{"formula": "amorphous HfO2 surface with an OH density of 6.7 nm⁻²", "case": "reaction [C6H6N]* + Hf(NO3)4 → NO3* + [C6H6N]Hf(NO3)3 at a full inhibitor layer of aniline (bound by aniline + OH* → C6H6N* + H2O; 4.2 per nm²), cell footprint 1.19 nm², gas pressure set to 10 Pa", "xc": "transition-state theory on optB88-vdW//r2SCAN+rVV10", "remark": "not checked against measurements; one patch of a glass that a learned potential made; with estimated vibrations", "Arrhenius activation energy for product desorption into the gas phase at 250 °C [eV]": 1.74, "lg(k_des/s⁻¹) for gaseous product desorption, T = 250 °C": 4.5}
{"formula": "methylated amorphous SiO2 (a model of SiOCH), with 2.8 Si-CH3 and 1.4 OH per nm², carrying the product of O-H* + Ru(dmpd)2 → O-Ru(dmpd)* + Hdmpd", "case": "reaction Ru(dmpd)* + H2 → RuH* + Hdmpd, cell footprint 1.45 nm², gas pressure set to 10 Pa", "xc": "transition-state theory on HSE06-D3(BJ)//r2SCAN+rVV10", "remark": "not checked against measurements; one patch of a glass that a learned potential made; the precursor's own reaction is doubtful; the slab may have a lower form", "Arrhenius activation energy for product desorption into the gas phase at 250 °C [eV]": 3.12, "lg(k_des/s⁻¹) for gaseous product desorption, T = 250 °C": -9.1}